gaseous Mo(EtCp)⁺, triplet, rearranged, cation of: (ethylcyclopentadienyl)molybdenum by r2SCAN-D4//ωB97X-D3(BJ) (remark: the singlet is spin-contaminated, so the true gap is probably about twice this) => singlet energy relative to the triplet (without ZPE) 0.38 eV
gaseous ZnMe2(NH3), name: amminedimethylzinc by ωB97X-D3(BJ) => net atomic charge of zinc in the Hirshfeld scheme 0.41 e, sum of Hirshfeld atomic charges within each CH3 ligand -0.29 e, Hirshfeld charge on the NH3 ligand 0.18 e
isolated neutral Cu–La diatomic system, most stable electronic state found within the spin-unrestricted approach by scalar-relativistic Hartree-Fock (remark: unlike r2SCAN's) => net unpaired electron count at an internuclear distance of 0.3 Å 2, net unpaired electron count at an internuclear distance of 0.35 Å 2, net unpaired electron count at an internuclear distance of 0.4 Å 2
α-cristobalite SiO$_{2}$ (101) with silanol number α$_{OH}$ = 4.9 nm⁻² (single silanols), O atom (in C4H12NOSi; bonded to H and Si; accepting an H bond from O, donating an H bond to O) of the adsorbed product of the step O-SiH2(NEt2)* + N2O → O-SiH(NEt2)(OH)* + N2 (earlier: SiH2(NEt2)2 binds at O-H and loses NEt2 as HNEt2), adsorbate coverage of 0.61 per nm² by PBEsol ΔSCF on r2SCAN+rVV10 geometries (remark: not checked against measurements; the product may have lower forms) => O 1s core-level shift (CLS) from the line of O bound to N in gas-phase N$_{2}$O -3.62 eV
amorphous HfO$_{2}$ on an amorphous InGaZnO$_{4}$ substrate, O atom (bonded to 1 H at 0.97 Å and 2 In at 2.11 to 2.14 Å; bonded to the added H; 5.0 Å into the amorphous InGaZnO4 from the interface) at interstitial H (charge +1; 5.8 Å into the amorphous InGaZnO4 from the interface) in a stack by r2SCAN ΔSCF on HSE06 geometries (remark: atoms' shifts narrowly missed their lab check; one small model of the interface; includes a wider rearrangement of the stack) => ΔBE(O 1s) vs. the interior mean of defect-free amorphous InGaZnO$_{4}$ 1.17 eV
Al adatom on Al/Nb-terminated D022 Al3Nb(112), unreconstructed surface by r2SCAN + transition-state theory with r2SCAN vibrations (remark: this method missed its lab check on pure metals' adatoms; uses lower magnetic states in which it wasn't relaxed) => base-10 logarithm of the defect diffusion coefficient (cm²/s) parallel to [11$\bar{1}$] at 300 °C -4.2, log10 of the surface diffusion coefficient for mass transport times layer thickness, δD_s in cm³/s, at 100 °C along [11$\bar{1}$] for the stoichiometric crystal -23.4, log10 of the surface diffusion coefficient for mass transport times layer thickness, δD_s in cm³/s, at 300 °C along [11$\bar{1}$] for the stoichiometric crystal -18.6, log10 of the surface diffusion coefficient for mass transport times layer thickness, δD_s in cm³/s, at 400 °C along [11$\bar{1}$] for the stoichiometric crystal -17.3
KAu$_{5}$ (space group P6/mmm), r2SCAN-optimized geometry by PBEsol => ballistic-limit conductance per cross-sectional area, current crossing the (0001) plane 0.487 ×10¹⁵ S/m², ballistic-limit conductance per cross-sectional area, current crossing the (10$\bar{1}$0) plane 0.367 ×10¹⁵ S/m², ballistic-limit conductance per cross-sectional area, current crossing the (11$\bar{2}$0) plane 0.374 ×10¹⁵ S/m², ballistic-limit conductance per cross-sectional area, current crossing the (10$\bar{1}$1) plane 0.471 ×10¹⁵ S/m²
the gas-phase dissociative ionization e⁻ + SiBr(OMe) → SiBr⁺ + OCH3 + 2 e⁻ by B2GP-PLYP-D3(BJ)//ωB97X-D3(BJ) (remark: not checked against measurements) => 0 K thermochemical limit for the reaction 11.98 eV
a-Al$_{2}$O$_{3}$ slab with 7.2 surface OH per nm², reaction O-H* + Mo(NtBu)2(NMe2)2 → O-Mo(NtBu)2(NMe2)* + HNMe2 (Mo(NtBu)2(NMe2)2 = bis(tert-butylimido)bis(dimethylamido)molybdenum) at a full inhibitor layer of aniline (bound by aniline + OH* → C6H6N* + H2O; 4.5 per nm²), less one molecule per cell,, supercell area 1.11 nm², p$_{gas}$ = 10 Pa by transition-state theory on r2SCAN+rVV10 (remark: not checked against measurements; crowded by its periodic images; from a constrained structure, not a true saddle; one patch of a glass that a learned potential made; the final products' energy is unknown; the slab has a lower form; with estimated vibrations) => log10 of the net rate per site in s⁻¹ at 150 °C, for this reaction in the absence of competing ones -70.6, log10 of the net rate per site in s⁻¹ at 250 °C, for this reaction in the absence of competing ones -58.2, log10 of the net rate per site in s⁻¹ at 350 °C, for this reaction in the absence of competing ones -49.8
amorphous In-Zn oxide (In:Zn = 1:1), In atom (neighbours O at 2.15, 2.16, 2.19, 2.20, 2.24 and 2.54 Å; nearest metal Zn at 3.18 Å; 3.71 Å from the defect) at interstitial H (charge +1; as a hydroxyl; nearest metals In at 2.5 Å, In at 2.7 Å, In at 2.7 Å, Zn at 2.8 Å and Zn at 2.9 Å) by r2SCAN ΔSCF (remark: not checked against measurements; a learned potential made the glass; includes a lasting rearrangement of the glass; without the cell's charged background, about 0.2 eV higher per unit of positive charge) => indium 3d core-level binding energy minus its mean value in the film without defects 0.01 eV
F$_{2}$ adsorbed on a β-Si$_{3}$N$_{4}$(0001) surface terminated with 6.0 NH$_{2}$ nm⁻² and 6.0 NH nm⁻², coverage 0.67 per nm², reacted: split into NH2F (with NH2 from the surface, unbound) and F (on Si), 1 F-F bond opened by ωB97M-V//r2SCAN+rVV10 (remark: not checked against measurements) => reactive adsorption energy E$_{ads}$ vs. gas-phase adsorbate (more negative = stronger binding) -4.14 eV
reaction Rh(C2H4)2(Cp)* + O* → Rh(cyclo[CCHCHCHCH])(C2H4)2* + OH* on Rh(111) by harmonic transition-state theory on rev-vdW-DF2 (remark: this method missed its lab check on barriers) => log10 of the forward rate constant in site⁻¹ s⁻¹ at 200 °C and unit coverages 2.1, log10 of the forward rate constant in site⁻¹ s⁻¹ at 300 °C and unit coverages 4.1, log10 of the forward rate constant in site⁻¹ s⁻¹ at 400 °C and unit coverages 5.5, log10 of the reverse rate constant in s⁻¹ at 300 °C, per site at unit coverages -8.8
gas-phase dissociative ionization e⁻ + Si(allyl)H3 → Si(allyl)H2⁺ + H + 2 e⁻ by CCSD(T)//ωB97X-D3(BJ) (remark: not checked against measurements) => 0 K thermochemical limit for the reaction 10.45 eV
gaseous MoCpH, name: (cyclopentadienyl)hydridomolybdenum by ωB97M-V//ωB97X-D3(BJ) (remark: not checked against measurements; a ground state's spin is unsure) => vertical IP 6.61 eV, AIE 6.33 eV, VEA 0.54 eV, adiabatic electron affinity E$_{ea}$ 0.84 eV
Si–Ge bond oxidation in Si(GeH$_{3}$)$_{3}$-GeH$_{3}$ (SiGe model cluster) by aqueous HO$_{2}$⁻, 3 additional explicit water molecules, 1 M etchant, stepwise oxidation by ωB97M-V/C-PCM//B3LYP-D4 (remark: this method missed its lab check) => Gibbs free energy of the reactant complex relative to the separated reactants at 25 °C 30.1 kJ mol⁻¹, ΔG of TS1 for Si-O bond formation at 25 °C with respect to the separate reactants 31.4 kJ mol⁻¹, Gibbs energy of the addition intermediate at 25 °C measured from the isolated reactants 10.3 kJ mol⁻¹, ΔG(isolated reactants → TS2) at 25 °C (Ge-O forms while Si-Ge and O-O break in TS2) 65.3 kJ mol⁻¹, Gibbs free energy of the product complex relative to the separated reactants at 25 °C -398.5 kJ mol⁻¹
RhGa3 (space group P42/mnm), r2SCAN structure by PBEsol => a-axis ρ₀λ figure of merit in the constant-mean-free-path approximation 73.4 ×10⁻¹⁶ Ω m², ρλ along the c axis at constant λ 35.2 ×10⁻¹⁶ Ω m², resistivity times electron mean free path (same λ for all states, from the directional mean of the conductivity) 53.9 ×10⁻¹⁶ Ω m²
hydroxylated m-ZrO$_{2}$($\bar{1}$11) with 4.5 bridging OH/nm², H2O adsorbed on a full inhibitor layer of aniline (bound by aniline + OH* → C6H6N* + H2O; 2.3 per nm²), supercell area of 1.33 nm² by ωB97M-V//r2SCAN+rVV10 (remark: r2SCAN+rVV10 missed its lab check on layers' densities and losses) => energy of molecular adsorption, with negative values meaning bound -0.96 eV
RuCp2 adsorbed on bare amorphous InGaZnO4, adsorbed as the whole molecule, 0.86 per square nanometre by ωB97M-V//r2SCAN+rVV10 (remark: not checked against measurements; one small patch, and a learned potential made the glass; a bond of the surface opens) => adsorption energy E$_{ads}$ (negative = exothermic) -1.78 eV
gaseous WO(OH), name: hydroxooxotungsten by B2GP-PLYP-D3(BJ)//ωB97X-D3(BJ) (remark: not checked against measurements; a ground state's spin is unsure) => adiabatic electron affinity E$_{ea}$ 1.43 eV, VDE (anion) 1.51 eV
a single Mo adatom on one layer of pseudomorphic Ir on Cu(111) by PBEsol (remark: the same calculation in r2SCAN+rVV10 missed its lab check on metal adatoms; the added element's arrangement is assumed) => adatom binding energy relative to the free atom (negative = bound) -5.859 eV
reaction 3 MoO2Cl2(g) + 4 CO(g) → Mo(s) + 2 MoOCl3(g) + 4 CO2(g) by rev-vdW-DF2 (remark: this method missed its lab check, putting depositions too far uphill) => ΔE$_{el}$ for the reaction -2.40 eV, reaction Gibbs energy at 200 °C with all gaseous species at partial pressures of 1 bar -1.30 eV, reaction Gibbs energy at 300 °C with all gaseous species at partial pressures of 1 bar -1.12 eV, reaction Gibbs energy at 400 °C with all gaseous species at partial pressures of 1 bar -0.95 eV
amorphous In-Ga-Zn-O (In:Ga:Zn = 3:1:1), O atom (bonded to 2 In and 2 Ga; 3.24 Å from the defect) at interstitial H (charge -1; as a hydroxyl; nearest metals Zn at 2.3 Å, Zn at 2.5 Å, In at 2.5 Å, In at 2.8 Å and Ga at 3.0 Å) by r2SCAN (remark: such values missed their lab check; a learned potential made the glass; metals trap two of the electrons, and in HSE06 such forms are almost never as stable as charge +1; includes a lasting rearrangement of the glass) => ¹⁷O C_Q -1.63 MHz, EFG asymmetry parameter η 0.83
saddle point of the gas-phase WCl$_{5}$ + SiH(OSiH$_{3}$)$_{3}$ → WHCl$_{4}$ + SiCl(OSiH$_{3}$)$_{3}$ reaction, doublet path; second reactant: a molecular model of a hydride; surface modeled: silica by ωB97X-D3(BJ) => abs(ν$_{imag}$) 105 cm-1, length of the extra tungsten-silicon bond connecting the two reaction partners 3.16 Å, MBO of the extra W–Si bond between the two reactants 0.15, Hirshfeld charge of the first reactant fragment 0.05 e, net spin population on the first reactant fragment 1.00
polar orthorhombic (Pca21) ZrO2 with uncompensated vacancies on 3.12% of the O sites, (001) film at 0% biaxial strain, Zr32O62 cell by LDA (remark: not checked against measurements) => average low-frequency dielectric constant at constant strain 24.5, out-of-plane static dielectric constant at fixed strain 25.3, ε$_{∞}$ (mean) 6.09, static dielectric constant along the long a axis at fixed strain 21.8, ε$_{22}$^S (static) 26.5, clamped static relative permittivity along the polar axis c 25.3